Simulation summary

* Ir4InSe8 (space group I-4m2), Ru_Ir, 1 in 8: OFR2 density of electronic states g(E) within roughly 0.4 eV on either side of the Fermi level 0.433 states/eV per atom
* PdCuZnAl (space group P4mm): rev-vdW-DF2 density of electronic states g(E) within roughly 0.4 eV on either side of the Fermi level 0.273 states/eV per atom